Computed values

At the PET-OMat-S (machine-learned potential) level, a neutral missing S atom (site 2 of 3) in Ti₄PdS₈ (space group C2/m, #12) (26-atom host supercell, chemical potentials taken from the elemental phases) shows a formation energy of 1.94 eV.
At the PET-MAD-S 1.6 (machine-learned potential) level, a neutral missing S atom (next to 6 Pb) in PbSnSSe (space group R3m, #160) (32-atom host supercell, chemical potentials taken from the elemental phases) shows a formation energy of 2.48 eV.